First-principles data

CaAs₂O₆ (No. 162) by r2SCAN, quasi-harmonic to first order => coefficient of linear thermal expansion parallel to c at 300 K from DFT with the r2SCAN functional 8.1 ppm/K
ordered BeSn₀.₅Si₀.₅P₂ (No. 82) by r2SCAN, quasi-harmonic to first order => coefficient of linear thermal expansion parallel to c at 300 K from DFT with the r2SCAN functional 5.3 ppm/K
lanthanum(III) tungstate (La₂W₃O₁₂) (No. 15) by r2SCAN, quasi-harmonic to first order => coefficient of linear thermal expansion parallel to c at 300 K from DFT with the r2SCAN functional 6.1 ppm/K